crystal	space group	case	theory	result
tetragonal MnPt4Zn3	I4/mmm	-	a learned potential, on slabs that it relaxed and DFT didn't	mean surface energy of the equilibrium shape, from slabs that a learned potential relaxed and DFT didn't 1.98 J/m²; share of the equilibrium shape on its main form of face, from slabs that a learned potential relaxed and DFT didn't 57.6 %; flatness of the equilibrium shape, from slabs that a learned potential relaxed and DFT didn't 1.06; elongation of the equilibrium shape, from slabs that a learned potential relaxed and DFT didn't 1; sphericity of the equilibrium shape, from slabs that a learned potential relaxed and DFT didn't 0.94
Ba3V4O13	C2/c	face: (3 1 1)	a learned potential, on slabs that it relaxed and DFT didn't	mean surface energy of the equilibrium shape, from slabs that a learned potential relaxed and DFT didn't 0.59 J/m²; share of the equilibrium shape on its main form of face, from slabs that a learned potential relaxed and DFT didn't 29 %; flatness of the equilibrium shape, from slabs that a learned potential relaxed and DFT didn't 1.24; elongation of the equilibrium shape, from slabs that a learned potential relaxed and DFT didn't 1.05; sphericity of the equilibrium shape, from slabs that a learned potential relaxed and DFT didn't 0.91; share of the equilibrium shape on {311}, from slabs that a learned potential relaxed and DFT didn't 10 %
tetragonal Ti5VFe4	P4/mmm	-	a learned potential, on slabs that it relaxed and DFT didn't	mean surface energy of the equilibrium shape, from slabs that a learned potential relaxed and DFT didn't 2.87 J/m²; share of the equilibrium shape on its main form of face, from slabs that a learned potential relaxed and DFT didn't 22 %; flatness of the equilibrium shape, from slabs that a learned potential relaxed and DFT didn't 1.07; elongation of the equilibrium shape, from slabs that a learned potential relaxed and DFT didn't 1; sphericity of the equilibrium shape, from slabs that a learned potential relaxed and DFT didn't 0.97
LaHfSbO6	P312	face: (0 0 1)	a learned potential, on slabs that it relaxed and DFT didn't	mean surface energy of the equilibrium shape, from slabs that a learned potential relaxed and DFT didn't 1.31 J/m²; share of the equilibrium shape on its main form of face, from slabs that a learned potential relaxed and DFT didn't 58 %; flatness of the equilibrium shape, from slabs that a learned potential relaxed and DFT didn't 1.2; elongation of the equilibrium shape, from slabs that a learned potential relaxed and DFT didn't 1; sphericity of the equilibrium shape, from slabs that a learned potential relaxed and DFT didn't 0.94; share of the equilibrium shape on {001}, from slabs that a learned potential relaxed and DFT didn't 6 %
monoclinic PdAl3	P21/m	-	a learned potential, on slabs that it relaxed and DFT didn't	mean surface energy of the equilibrium shape, from slabs that a learned potential relaxed and DFT didn't 1.35 J/m²; share of the equilibrium shape on its main form of face, from slabs that a learned potential relaxed and DFT didn't 11 %; flatness of the equilibrium shape, from slabs that a learned potential relaxed and DFT didn't 1.14; elongation of the equilibrium shape, from slabs that a learned potential relaxed and DFT didn't 1.03; sphericity of the equilibrium shape, from slabs that a learned potential relaxed and DFT didn't 0.97
stannite copper cadmium tin selenide	I-42m	face: (0 0 1)	a learned potential, on slabs that it relaxed and DFT didn't	mean surface energy of the equilibrium shape, from slabs that a learned potential relaxed and DFT didn't 0.54 J/m²; share of the equilibrium shape on its main form of face, from slabs that a learned potential relaxed and DFT didn't 34 %; flatness of the equilibrium shape, from slabs that a learned potential relaxed and DFT didn't 1.6; elongation of the equilibrium shape, from slabs that a learned potential relaxed and DFT didn't 1; sphericity of the equilibrium shape, from slabs that a learned potential relaxed and DFT didn't 0.91; share of the equilibrium shape on {001}, from slabs that a learned potential relaxed and DFT didn't 34.3 %
orthorhombic Sc7SbS5	Cmcm	face: (0 0 1)	a learned potential, on slabs that it relaxed and DFT didn't	mean surface energy of the equilibrium shape, from slabs that a learned potential relaxed and DFT didn't 1.04 J/m²; share of the equilibrium shape on its main form of face, from slabs that a learned potential relaxed and DFT didn't 57 %; flatness of the equilibrium shape, from slabs that a learned potential relaxed and DFT didn't 1.016; elongation of the equilibrium shape, from slabs that a learned potential relaxed and DFT didn't 1.21; sphericity of the equilibrium shape, from slabs that a learned potential relaxed and DFT didn't 0.89; share of the equilibrium shape on {001}, from slabs that a learned potential relaxed and DFT didn't 7 %
Rh4Zn3Al	P4/mmm	-	a learned potential, on slabs that it relaxed and DFT didn't	mean surface energy of the equilibrium shape, from slabs that a learned potential relaxed and DFT didn't 2.40 J/m²; share of the equilibrium shape on its main form of face, from slabs that a learned potential relaxed and DFT didn't 41.9 %; flatness of the equilibrium shape, from slabs that a learned potential relaxed and DFT didn't 1.05; elongation of the equilibrium shape, from slabs that a learned potential relaxed and DFT didn't 1; sphericity of the equilibrium shape, from slabs that a learned potential relaxed and DFT didn't 0.96
orthorhombic barium disilicide	Pnma	-	a learned potential, on slabs that it relaxed and DFT didn't	mean surface energy of the equilibrium shape, from slabs that a learned potential relaxed and DFT didn't 0.64 J/m²; share of the equilibrium shape on its main form of face, from slabs that a learned potential relaxed and DFT didn't 21 %; flatness of the equilibrium shape, from slabs that a learned potential relaxed and DFT didn't 1.04; elongation of the equilibrium shape, from slabs that a learned potential relaxed and DFT didn't 1.015; sphericity of the equilibrium shape, from slabs that a learned potential relaxed and DFT didn't 0.96
hausmannite (trimanganese tetraoxide)	-	-	a learned potential, on slabs that it relaxed and DFT didn't	mean surface energy of the equilibrium shape, from slabs that a learned potential relaxed and DFT didn't 1.29 J/m²; share of the equilibrium shape on its main form of face, from slabs that a learned potential relaxed and DFT didn't 29 %; flatness of the equilibrium shape, from slabs that a learned potential relaxed and DFT didn't 1.234; elongation of the equilibrium shape, from slabs that a learned potential relaxed and DFT didn't 1; sphericity of the equilibrium shape, from slabs that a learned potential relaxed and DFT didn't 0.94
cubic Eu3InO	Pm-3m	-	a learned potential, on slabs that it relaxed and DFT didn't	mean surface energy of the equilibrium shape, from slabs that a learned potential relaxed and DFT didn't 0.75 J/m²; share of the equilibrium shape on its main form of face, from slabs that a learned potential relaxed and DFT didn't 38 %; flatness of the equilibrium shape, from slabs that a learned potential relaxed and DFT didn't 1; elongation of the equilibrium shape, from slabs that a learned potential relaxed and DFT didn't 1; sphericity of the equilibrium shape, from slabs that a learned potential relaxed and DFT didn't 0.96
orthorhombic NiVTe2	Pmna	-	a learned potential, on slabs that it relaxed and DFT didn't	mean surface energy of the equilibrium shape, from slabs that a learned potential relaxed and DFT didn't 0.46 J/m²; share of the equilibrium shape on its main form of face, from slabs that a learned potential relaxed and DFT didn't 62.8 %; flatness of the equilibrium shape, from slabs that a learned potential relaxed and DFT didn't 3.91; elongation of the equilibrium shape, from slabs that a learned potential relaxed and DFT didn't 1.07; sphericity of the equilibrium shape, from slabs that a learned potential relaxed and DFT didn't 0.69